Task: estimate the r²SCAN result for orthorhombic Al1 Ga2 Gd3 Ge2 Ir1 (Amm2, no. 38).
Answer: formation enthalpy -0.88 eV per atom